We ran r²SCAN on Be replacing Al in wurtzite aluminum arsenide in P6₃mc, hexagonal (1/18 substitution) and found that its a-axis length is 3.987 angstrom, its cell length c is 6.557 angstrom, its average nearest-neighbor distance at the 4-coordinate dopant site is 2.304 angstrom and its ΔV_atom/V_atom is -1.367 %.